Computed values

r2SCAN meta-GGA run on CaCu4P2 (R-3m), +1% biaxial strain in the (0001) plane (remark: without LO-TO splitting) finished: highest Γ-point phonon frequency = 296 cm^-1
optB88-vdW run on orthorhombic GeS (#62), +3% shear, axes [010] and [100] (remark: without LO-TO splitting) finished: highest Γ-point phonon frequency = 312 cm^-1